Simulation summary

At the r²SCAN+rVV10 level, the Mg-Cr-Bi compound Mg₂CrBi in P4/nmm, no. 129 shows a calculated band gap E_g of 0.00 eV.
At the hybrid DFT (HSE06) level, Na2HgZnBr4 in I-42m shows a calculated band gap E_g of 3.63 eV.
According to hybrid DFT (HSE06), CsGa3Te8Cl12 in R32 has a calculated band gap E_g of 2.21 eV.
As measured, As2Se3 (amorphous) has an optical gap of 1.76 eV (Tauc plot). According to r²SCAN+D4, As₂Se₃ (arsenic(III) selenide) in Pnma, no. 62 has a calculated band gap E_g of 0.91 eV.